Calculated properties

CaLiP [P4/nmm]
functional: HSE06
calculated Eg^dir: 1.85 eV

AuGaS3 [Pmma]
functional: HSE06+D3
atomic volume: 21.0 Å^3/atom

AgS2Ta [P63/mmc]
functional: r²SCAN+rVV10
calculated band gap Eg: 0.00 eV

BaO6SrTi2 [Cm]
functional: r²SCANh
calculated band gap Eg: 3.48 eV
experiment: Ba0.5Sr0.5TiO3 (alloy, Pm-3m): optical gap 3.2 eV (film, spin-coated at 8000 rpm on Si, annealed at 850 C, Tauc plot from reflectance)

As2V [C2/m]
functional: r²SCAN
ω_max(Γ) without LO-TO splitting: 343 cm-1
lowest optic-mode frequency ω_opt,min: 133 cm-1
RMS phonon frequency: 217 cm-1

AlFeLa2O6 [R-3]
functional: r²SCAN+U
maximum local moment m_max: 4.00 μ_B
magnetization: 0.00 T
E(lowest non-FM order) − E(FM): -12 meV per magnetic atom

AlSiSe3 [R-3]
functional: r²SCAN+rVV10
atomic volume: 22.6 Å^3/atom

Li2Cd2Al [R-3m]
functional: r²SCAN
density: 4.95 g/cm3
E_compound − E_competing phases: 26 meV atom⁻¹
cohesive energy per atom: 1.97 eV atom⁻¹
density of states at the Fermi level: 0.19 per eV per atom